At the PET-MAD-S 1.6 (machine-learned potential) level, N8 Sc5 Y3 (R-3m) shows an enthalpy of formation of -2.09 eV/atom.